With Boltzmann transport with scattering in proportion to the density of states (r2SCAN's bands fitted to HSE06's, with spin-orbit coupling), we obtain for the lanthanum gold antimonide La<sub>3</sub>Au<sub>3</sub>Sb<sub>4</sub> (I-43d) (temperature: 900, bands: hse06) a Seebeck coefficient without doping at 900 K, with scattering in proportion to the density of states of -428 μV/K.